rev-vdW-DF2 predicts that Ti(CH<sub>3</sub>)Cl<sub>3</sub>* on Si-terminated C54-TiSi<sub>2</sub>(111) with 3.7 preadsorbed N(CH<sub>3</sub>)<sub>2</sub>* per nm² (1.36 nm² cell) (remark: a rough estimate, and no saddle) has a molecular penetration barrier of the covering layer, gas-phase reference of 0.24 eV.